DFT results

[r²SCAN molecular dynamics] pristine monoclinic HfO2(-111), one impact of a neutral 15 eV Ar atom, incident along the normal, aimed at a point 0.1 Å from the highest atom, which is O, on a line that passes 0.10 Å from O at the top and 1.82 Å from Hf 0.9 Å below the top, slab at 0 K, at the moment of the greatest force on the projectile (remark: one trajectory, not a mean): F_projectile = 17.5 eV/Å, projectile–nearest O distance = 1.74 Å, depth of the projectile relative to the highest host atom (positive below, negative above) = -1.42 Å, projectile kinetic energy Ek = 5.69 eV
[r²SCAN+rVV10] bare TiN(100), reaction Mo(PhEt)2 → Mo(PhEt)* + PhEt* (Mo(PhEt)2 = bis(ethylbenzene)molybdenum), 1.16 nm² cell (remark: this method missed its lab check on barriers; from a constrained structure, not a true saddle): reaction barrier from the adsorbed state = 1.24 eV
[rev-vdW-DF2] a 2-atom Mo cluster on α-cristobalite SiO2(101) with 4.9 Cl per nm², unreacted with the surface (remark: the same calculation in r2SCAN+rVV10 missed its lab check; rests on an intact structure that is metastable against reacting with the surface): energy of the heaped or upright form less the flat-lying form = 0.04 eV
[HSE06 ΔSCF on r²SCAN+rVV10 geometries] bare (-111) surface of monoclinic ZrO2, C atom (in C2H6N; bonded to 3 H and N; C-N 1.43 Å) of reacted Zr(NMe2)4 (split into C6H18N3Zr (on O and Zr) and C2H6N (on Zr)), coverage 0.75 per nm² (remark: its lab check passed, but had no case like this; other products may be lower): binding energy Eb of the carbon 1s level with respect to the vacuum level of the surface without adsorbates (calibrated to one measured line) = 290.37 eV
[r²SCAN-D4/SMD//B3LYP-D4] conversion of Si(CH3)3(OSiH3) and H2SO4 to Si(CH3)3(OS(O)2(OH)) and SiH3(OH) in aqueous medium, undissociated molecules at 1 mol/L in pure water, no explicit solvent (remark: checked against only a few measurements): ΔG of reaction (25 °C) = -1.0 kJ/mol
[transition-state theory on ωB97M-V//r²SCAN+rVV10 with a CCSD(T) cluster correction] 4H-SiC(000-1) with bilayer steps and an adsorbed H layer, reaction SiH3(g) + H* → SiH4(g) (abstraction by a radical) at a surface Si atom at a step's edge, 2.62 nm² cell (remark: r2SCAN+rVV10 missed its lab check on barriers; a barrierless path may exist): log10 of the reaction rate per free site in s⁻¹ from the gas at 1 Torr and 1100 °C = 4.1, log10 of the reaction rate per free site in s⁻¹ from the gas at 1 Torr and 1350 °C = 4.3, log10 of the reaction rate per free site in s⁻¹ from the gas at 1 Torr and 1600 °C = 4.5
[HSE06 on r²SCAN geometries] amorphous In-Ga-Zn-O (In:Ga:Zn = 1:1:4), O atom (bonded to 1 In and 3 Zn at 1.97 to 2.15 Å), defect-free, quenched sample 2 (remark: such values missed their lab check; a learned potential made the glass): electric quadrupole coupling constant C_Q of the O-17 nucleus = 2.27 MHz
[optB88-vdW//r²SCAN+rVV10] clean Cu(111) surface, reaction Ru(dmbd)(CO)3 → Ru(dmbd)(CO)2* + CO* (Ru(dmbd)(CO)3 = tricarbonyl(2,3-dimethylbutadiene)ruthenium) at a full inhibitor layer of acetylacetone (enol) (bound by Hacac → C5H7O2* + ½ H2; 2.7 per nm²), 1.48 nm² cell (remark: not checked against measurements; the inhibitors move aside, over an unknown barrier): energy of the transition state with respect to the separated reactants = 0.70 eV, reaction barrier from the adsorbed state = 1.37 eV, reaction energy with the products still adsorbed, referenced to the separated reactants = 0.62 eV
[ωB97M-V//r²SCAN+rVV10] a-Si3N4 with 4.3 NH2/nm² and 4.3 NH/nm², reaction [C2H3O2]* + HfCp2Me2 → Me* + [C2H3O2]Hf(C5H5)2Me (HfCp2Me2 = bis(cyclopentadienyl)dimethylhafnium) at a full inhibitor layer of acetic acid (bound by AcOH + NH2* → C2H3O2* + NH3; 4.3 per nm²), 1.16 nm² cell (remark: not checked against measurements; from a constrained structure, not a true saddle; its edge-sharing tetrahedra may be unusually reactive; one patch of a glass that a learned potential made; other bonds change too; the slab has a lower form; the true top may be higher): energy of the transition state with respect to the separated reactants = 1.65 eV, reaction barrier from the adsorbed state = 2.65 eV
[r2SCAN] interstitial oxygen in low-density amorphous InGaZnO4 (5.53 g/cm³), at a site where it rests at charge 0 as a peroxide ion, with O bonded to Zn at 1.98 Å, In at 2.17 Å, and O bonded to Ga at 1.99 Å, Zn at 2.05 Å, In at 2.57 Å, Fermi level at the conduction band minimum, against ½O2 (remark: a learned potential made the glass; not checked against measurements, and a related check on crystals missed; one site in one model): formation energy of the defect in the 0 charge state = 0.81 eV, formation energy of the defect in the -2 charge state = -0.62 eV
[PBE0-D3(BJ)] gaseous InHBr2: central-atom-to-ligand In-H distance = 1.700 Å, central-atom-to-ligand In-Br distance = 2.452 Å, IAO charge on the central In = 0.77 e, net Bader charge on the In center = 1.31 e
[rev-vdW-DF2] Zn grown pseudomorphically on Al(100) (remark: the same calculation in r2SCAN+rVV10 missed its lab check on wetting): energy change per atom on transferring metal from its unstrained bulk to monolayer 1 (negative when it wets) = 0.00 eV, formation energy per atom of monolayer 2 relative to the unstrained bulk metal = 0.05 eV, formation energy per atom of monolayer 3 relative to the unstrained bulk metal = 0.02 eV, change in surface energy on adding the first monolayer, relative to the bulk metal = -0.01 J m⁻², first-layer binding energy per atom with respect to isolated gas-phase atoms (positive if bound) = 1.11 eV, energy per film atom to move the first monolayer from on top of the substrate to just below its top layer = 0.05 eV
[PBE0-D3(BJ)//ωB97X-D3(BJ)] dissociative ionization of gaseous Si(NH2)2 to Si(NH2)⁺ + NH2 + 2e⁻ by electron impact (remark: not checked against measurements): thermodynamic energy threshold E_thr at 0 K = 11.10 eV
[r²SCAN+rVV10//rev-vdW-DF2] NO adsorbed on W(110), 1.14 nm² cell: average adsorption energy per adsorbate at a coverage of 7.0 nm⁻² (negative if bound) = -3.77 eV, average adsorption energy per adsorbate at a coverage of 8.8 nm⁻² (negative if bound) = -3.39 eV, average adsorption energy per adsorbate at a coverage of 10.5 nm⁻² (negative if bound) = -3.07 eV, average adsorption energy per adsorbate at a coverage of 14.1 nm⁻² (negative if bound) = -2.63 eV, average adsorption energy per adsorbate at a coverage of 15.8 nm⁻² (negative if bound) = -2.35 eV
[LAK on r²SCAN geometries] amorphous In-Ga-Zn-O (In:Ga:Zn = 1:1:2), O atom (bonded to 2 Ga and 1 Zn; 2.69 Å from the defect) at interstitial H (charge -1; as a hydroxyl; nearest metals Ga at 2.4 Å, In at 2.6 Å, Zn at 2.9 Å, Ga at 3.1 Å and Ga at 3.3 Å) (remark: such values missed their lab check; a learned potential made the glass; metals trap two of the electrons, and in HSE06 such forms are almost never as stable as charge +1; includes a lasting rearrangement of the glass): electric quadrupole coupling constant C_Q of the O-17 nucleus = -4.46 MHz
[LAK on r²SCAN geometries] tantalum-doped R3m InGaZnO4 with a dopant concentration of 3.1×10²¹ cm⁻³ (25% of the indium sites), crystal with Ga and Zn in separate layers, periodic array of neutral dopants, at the undoped r2SCAN lattice, no spin-orbit coupling (remark: the same calculation in HSE06 missed its lab check): calculated bandgap shift of the undoped host with the same number of added electrons and a uniform compensating background = 0.034 eV, blue shift of the absorption edge of the undoped host at the same electron concentration in jellium = 2.003 eV, optical mass of the pristine host at the same free-electron density with compensating jellium = 0.644 m_e, bare plasma energy of the jellium-doped host at the same electron density = 2.56 eV